First-principles data

* La8CuTe7 (Fm-3m): r2SCAN+rVV10 shear modulus 26 GPa, Young's modulus 68 GPa
* Sc2CI (P6_3/mmc): r2SCAN+rVV10 shear modulus 64 GPa, Young's modulus 154 GPa
* CuAl2O4H (Cm): r2SCAN+D4 shear modulus 73 GPa, Young's modulus 183 GPa
* Rb3Bi2P3O12 (C2/c): r2SCAN shear modulus 32 GPa, Young's modulus 80 GPa
* fluorite-type In2Au: PBEsol shear modulus 22 GPa, Young's modulus 60 GPa
* Ni12Cu4Zn6PbBi2 (P4/mmm): r2SCAN shear modulus 29 GPa, Young's modulus 79 GPa
* Mo3Te3S (R-3): r2SCAN shear modulus 12 GPa, Young's modulus 32 GPa
* CdHg8PbTl2K4S16 (F222): r2SCAN shear modulus 10 GPa, Young's modulus 26 GPa